DFT results

When the (Al_{Hf}–H_{i}) defect complex in monoclinic HfO2 (charge 0, C1 symmetry) is calculated with HSE06 at r²SCAN's lattice, the H-O bond distance at the defect site is 0.968 Å, the H...O separation between the hydrogen of the defect and the closest acceptor it points towards is 2.067 Å and the average Al–O bond length over 3 bonds to the defect Al is 1.896 Å.

When the (Mg_{Zr}–H_{i}) defect complex in monoclinic ZrO2 (charge -1, C1 symmetry) is calculated with PBEsol at r²SCAN's lattice, the H-O bond distance at the defect site is 1.015 Å and the H...O separation between the hydrogen of the defect and the closest acceptor it points towards is 1.67 Å.